| Formula | Space group | Case | Functional | Remark | Result |
|---|---|---|---|---|---|
| the gas-phase protolysis Ru(C2H5)Cp(CO)2 + HI → Ru(C2H5)I(CO)2 + CpH | - | - | transition-state theory with Eckart tunneling on PBE0-D3(BJ)//ωB97X-D3(BJ) | the same calculation in ωB97M-V missed its lab check on rates | log10 of the high-pressure-limit rate constant (cm³ molecule⁻¹ s⁻¹) at 100 °C -28.0; log10 of the high-pressure-limit rate constant (cm³ molecule⁻¹ s⁻¹) at 200 °C -25.0; log10 of the high-pressure-limit rate constant (cm³ molecule⁻¹ s⁻¹) at 300 °C -23.1; log10 of the high-pressure-limit rate constant (cm³ molecule⁻¹ s⁻¹) at 400 °C -21.7 |
| amorphous 5:1:6 indium-gallium-zinc oxide | - | In atom (with a share of the trapped electrons; neighbours O at 2.12, 2.14 and 2.25 Å; nearest metal In at 2.98 Å; 2.99 Å from the defect) at an O vacancy holding one H (charge -1; as H on metal; the missing O was bonded to 1 In, 1 Ga and 1 Zn; nearest metals Ga at 1.8 Å, Zn at 2.1 Å, In at 2.7 Å, In at 3.0 Å and Zn at 3.0 Å) | r²SCAN | such values missed their lab check, which had only other elements; a learned potential made the glass; it may ionize in a larger cell; metals trap two of the electrons, and in HSE06 such forms are almost never as stable as charge +1; includes a lasting rearrangement of the glass | ¹¹⁵In quadrupolar coupling constant C_Q 237 MHz; quadrupole asymmetry parameter η 0.50 |
| TiN | Fm-3m, cubic | fully relaxed (110)[1-10] shear deformation | r²SCAN | past the first instability in r2SCAN | separation of the titanium–nitrogen neighbours most extended by the load when sheared to 14% strain 2.303 Å; separation of the titanium–nitrogen neighbours most extended by the load when sheared to 17.5% strain 2.362 Å; separation of the titanium–nitrogen neighbours most extended by the load when sheared to 21% strain 2.423 Å; separation of the titanium–nitrogen neighbours most extended by the load when sheared to 24.5% strain 2.487 Å |
| Cl + Au system (two neutral atoms in free space) | - | lowest-lying state found, classical elastic scattering, repulsive part of the interaction, Cl initially at rest, vs. Au lab kinetic energy | scalar-relativistic r²SCAN | not checked against measurements | nuclear stopping cross section at 656 eV 704 eV Å²; nuclear stopping cross section at 1967 eV 1340 eV Å²; nuclear stopping cross section at 6556 eV 2470 eV Å²; nuclear stopping cross section at 19669 eV 3800 eV Å² |
| ligand-exchange reaction Ni(tmeda)Cl2(g) + SiH2Cl2(g) → NiH(tmeda)Cl(g) + SiHCl3(g) | - | tmeda: tetramethylethylenediamine | PBE0-D3(BJ)//ωB97X-D3(BJ) | not checked against measurements; the saddle lies below the separated products | activation enthalpy at 298 K relative to the separated reactants on the triplet surface 28.0 kJ/mol |
| gaseous ReOF2⁻ | - | triplet, anion of: difluorooxorhenium | ωB97X-D3(BJ) | a ground state's spin is unsure | energy of zero-point vibrations 0.158 eV |
| gaseous TeMeCl | - | name: chloro(methyl)tellurium | B2GP-PLYP-D3(BJ)//ωB97X-D3(BJ) | not checked against measurements | ionization energy without geometry relaxation 8.32 eV; adiabatic ionization energy 8.28 eV; EA_vert 0.33 eV; electron affinity E(optimized neutral) − E(optimized anion) 1.47 eV; VDE (anion) 2.46 eV |
| diamond cubic Si | Fd-3m | Zn on Si's site next to interstitial Fe, charge -1, spin 3/2, about C3v symmetry, nucleus: Fe with 1 Zn at 2.46 Å and 9 Si at 2.46 to 2.81 Å, part of the defect and with the most spin | r²SCAN on HSE06 geometries | - | N↑ − N↓ in the atom's Voronoi cell 2.642 electrons |
| amorphous InGaZnO4 of low density (5.53 g/cm³) | - | O atom (bonded to 1 In, 2 Ga and 1 Zn at 1.90 to 2.24 Å), defect-free, quenched sample 1 | HSE06 on r²SCAN geometries | such values missed their lab check; a learned potential made the glass | NQCC C_Q for ¹⁷O 2.43 MHz |
| Ca + Cs system (two neutral atoms in free space) | - | lowest-lying state found, central collision (b = 0), energy in the centre-of-mass frame | scalar-relativistic PBE0 | not checked against measurements | distance of closest approach at 1 eV 2.927 Å; distance of closest approach at 3 eV 2.392 Å; distance of closest approach at 10 eV 1.930 Å; distance of closest approach at 30 eV 1.561 Å; distance of closest approach at 100 eV 1.185 Å; distance of closest approach at 300 eV 0.883 Å |
| the gas-phase dissociative electron attachment e⁻ + AsF2Br → AsFBr + F⁻ | - | - | ωB97M-V//ωB97X-D3(BJ) | not checked against measurements | 0 K thermochemical threshold energy 1.35 eV |
| gas-phase reaction cyclo[C(CH2CH3)(SiH3)CHCHCHCH] → cyclo[C(CHCH3)CHCHCHCH] + SiH4 | - | - | r²SCAN+rVV10//PBE0-D3(BJ) | not checked against measurements | reaction enthalpy Δ_rH at T = 298 K 97.7 kJ/mol |